Computed values

According to r²SCAN, Ra2AgF8 (Immm) has a mean Bader basin volume (Ag) of 12.6 Å³, a mean Bader basin volume (Ra) of 26.6 Å³ and a mean Bader basin volume (F) of 14.0 Å³.

At the r²SCAN level, LaPt2Ga3 (Cmcm) shows a mean Bader basin volume (La) of 22.7 Å³, a mean Bader basin volume (Pt) of 22.1 Å³ and a mean Bader basin volume (Ga) of 15.2 Å³.

According to r²SCAN+rVV10, Cs2ZrIBr5 (I4mm) has a mean Bader basin volume (Cs) of 38.1 Å³, a mean Bader basin volume (Zr) of 12.8 Å³, a mean Bader basin volume (I) of 45.7 Å³ and a mean Bader basin volume (Br) of 38.7 Å³.

At the r²SCAN+rVV10 level, Cs2SrCd2Te4 (C2/m) shows a mean Bader basin volume (Cs) of 40.5 Å³, a mean Bader basin volume (Sr) of 20.4 Å³, a mean Bader basin volume (Cd) of 23.4 Å³ and a mean Bader basin volume (Te) of 50.0 Å³.

According to r²SCAN+rVV10, K3HoBr6 (P21/c) has a mean Bader basin volume (K) of 22.0 Å³, a mean Bader basin volume (Ho) of 15.4 Å³ and a mean Bader basin volume (Br) of 43.5 Å³.

According to r²SCAN+U, LiMoSiO4 (Cmcm) has a mean Bader basin volume (Li) of 3.1 Å³, a mean Bader basin volume (Mo) of 12.2 Å³, a mean Bader basin volume (Si) of 2.9 Å³ and a mean Bader basin volume (O) of 13.8 Å³.

According to r²SCAN+U, CaMg14CoO16 (Pmmm) has a mean Bader basin volume (Ca) of 9.6 Å³, a mean Bader basin volume (Mg) of 4.6 Å³, a mean Bader basin volume (Co) of 8.8 Å³ and a mean Bader basin volume (O) of 14.2 Å³.

According to r²SCAN, RhPd4In5 (P4/mmm) has a mean Bader basin volume (Rh) of 18.4 Å³, a mean Bader basin volume (Pd) of 18.4 Å³ and a mean Bader basin volume (In) of 16.0 Å³.

At the r²SCAN+rVV10 level, NbI3 (C2/m) shows a mean Bader basin volume (Nb) of 15.8 Å³ and a mean Bader basin volume (I) of 43.2 Å³.

According to r²SCAN, V4Ni15Cu (P4/mmm) has a mean Bader basin volume (V) of 9.0 Å³, a mean Bader basin volume (Ni) of 11.4 Å³ and a mean Bader basin volume (Cu) of 10.8 Å³.

According to r²SCAN+rVV10, SrPdNpSe3 (P21/m) has a mean Bader basin volume (Sr) of 19.2 Å³, a mean Bader basin volume (Pd) of 19.4 Å³, a mean Bader basin volume (Np) of 20.6 Å³ and a mean Bader basin volume (Se) of 31.9 Å³.

According to r²SCAN, KLa(CO3)2 (C2/c) has a mean Bader basin volume (K) of 19.9 Å³, a mean Bader basin volume (La) of 18.4 Å³, a mean Bader basin volume (C) of 3.3 Å³ and a mean Bader basin volume (O) of 16.5 Å³.